Calculated properties

zinc blende ZnO with Mg on 25% of the cation sites, stress-free, one quasi-random Zn36Mg12O48 cell; HSE06 on r²SCAN+rVV10 geometries (remark: not checked against measurements); energy relative to the wurtzite phase: 29.4 meV per formula unit
gaseous Ge(OH)4, name: tetrahydroxygermane; ωB97X-D3(BJ); zero-point energy: 1.519 eV